Calculated properties

According to LDA, Al2GaCuIr2Ti3 (space group Amm2) has an average DOS within approximately ±0.2 eV of the Fermi level of 0.462 states/eV per atom.
According to PET-MAD-S 1.6 (machine-learned potential), the point defect Ir_Nb (site 1 of 3) in niobium(IV) selenide (space group P-6m2) (1/12 substitution) (remark: doubtful: it includes the strain energy of another functional's geometry) has a substitution energy E_sub of 2.48 eV.
According to EV93, a (010) slab of ordered Mg0.5Cd0.5S (space group Pna21) (8.1-Å-thick slab) has a computed band gap Eg of 3.04 eV.
According to HSE06, CeRh2Ge2 (space group I4/mmm) (remark: doubtful) has a magnetization M of 0.17 μB per atom.
At the r2SCAN level, a neutral Li interstitial in MgIrZn2O6 (space group R3) (40-atom cell) shows a maximum change in position of a host atom of 0.624 angstrom.
According to r²SCAN+D3(BJ), a (110) slab of CuIrHfSc (space group F-43m) (4.5-Å-thick slab) has an average DOS within approximately ±0.2 eV of the Fermi level of 0.908 states/eV per atom.
According to PBEsol, the (11-20) surface of Zr3N (space group R-3c) (14.0 Å film) has an average DOS within approximately ±0.2 eV of the Fermi level of 0.861 states/eV per atom.
According to PET-MAD-S 1.6 (machine-learned potential), a (001) slab of GaRu2V2 (space group Cmcm) (8.3-Å-thick slab) has a specific surface energy of 2.34 J/m².
At the r²SCAN+D3(BJ)-ATM level, the point defect O_i[0] in BiAcNa2Se4 (space group P2/m) (supercell size: 32 atoms, reference: pure elements) shows an E_f of -0.97 eV.
At the SevenNet-l3i5 (machine-learned potential) level, RbKSe2O8F2 (space group P1) shows a B0 of 11 GPa.
According to PBEsol, AlMoN2 (space group P3m1) has an average DOS within approximately ±0.2 eV of the Fermi level of 0.738 states/eV per atom, a Fermi velocity averaged over the Fermi surface of 2.351 10⁵ m/s, a polycrystalline shear modulus in the Voigt-Reuss-Hill approximation of 78.24 GPa, a Young's modulus (Voigt–Reuss–Hill average) of 210.4 GPa, an elastic stiffness constant C11 of 304.0 GPa and an elastic stiffness constant C12 of 148.6 GPa.
At the r2SCAN level, a (100) slab of cadmium(II) selenide (space group Pmmn) (4.3-Å-thick slab) shows a computed band gap Eg of 2.35 eV. Experiment gives bulk CdSe (P63mc) a band gap of 1.7 eV (bulk).
At the GAM level, the point defect Bi_Hg (site 3 of 3) in ordered HgSe0.6Te0.4 (space group Cm) (1/15 substitution) shows a computed gap between the highest occupied and lowest unoccupied levels of 0.000 eV.
At the SCAN+rVV10 level, the (110) surface of Mg2Pd4Sn3 (space group C2/m) (7.8 Å film) shows a WF of 3.99 eV.
According to PBEsol, a sheet of V2Sn2S3Se5 has a WF of 5.58 eV.
At the r²SCAN+SOC level, a (010) slab of Ba2CN2I2 (space group C2/m) (9.5-Å-thick slab) shows a computed Eg^dir of 3.618 eV.